Calculated properties

DFT-r2SCAN run on GaN, Nᵢ–B_Ga, charge +2, Cs symmetry, local vibrational mode: the highest of 11, shared by the defect's B and N finished: fraction of the mode's kinetic energy localized on the defect's N atom = 0.55, fraction of the mode's kinetic energy localized on the defect's B atom = 0.38, fraction of the mode's kinetic energy on an N atom 1.40 Å from the defect N (larger fraction of 2 such atoms) = 0.03, fractional contribution to the mode kinetic energy from the lesser contributor of 2 nitrogen atoms 1.40 Å from the defect's nitrogen = 0.03, polar angle θ of the displacement relative to c (defect N) = 54 degrees
DFT-r2SCAN run on InP, P_In–Be_In, charge +1, Cs symmetry, local vibrational mode: the 13th highest of 14 found about its light atoms, in a phonon gap (remark: further local modes may be missing; the cell may be too small) finished: fraction of the mode's kinetic energy localized on the defect's P atom = 0.22, kinetic-energy fraction of the mode carried by the higher-contributing of 2 P atoms 2.27 Å from the defect's P = 0.21, fraction of the mode's kinetic energy on a P atom 2.27 Å from the defect P (smaller fraction of 2 such atoms) = 0.14, fractional contribution to the mode kinetic energy from an In atom in the neighbourhood of the defect = 0.06, fractional contribution to the mode kinetic energy from one P neighbor 2.29 Å from the defect's P = 0.04, fractional contribution to the mode kinetic energy from one P neighbor 2.28 Å from the defect's P = 0.04